Computed values

compound & space group & system & functional & calculated lowest direct bandgap [eV] \\
\hline
tetragonal Si$_{2}$GeSn & #115 & -1% biaxial strain in the (110) plane & HSE06 hybrid DFT & 0.851 \\
Zn₂Cd₂SeSTe₂ & #156 & - & HSE06 hybrid DFT & 1.655 \\